Formula & System & Theory & Remark & Thermodynamically stable charge state with the Fermi level at the Ge valence band maximum [e] & Thermodynamically stable charge state for E_F at the Ge CBM [e] \\
\hline
B on Ge's site with added H near the interface of GeO2 on Ge(001) & 3.6 Å into the Ge from interface 1 & DFT (r2SCAN) & one site in one model; shallow levels aren't counted & 0.00 & -1 \\
H_i in the interfacial region of SiO2 on Ge(001) & host a-SiO2, depth from interface 2: 2.4 Å, bonded neighbors: 1 O at q = +1, 1 H at q = -1 & hybrid DFT (HSE06) & one site in one model; shallow levels aren't counted; the defect moves or rebonds away from this site; its depth differs with its charge & 1 & -1 \\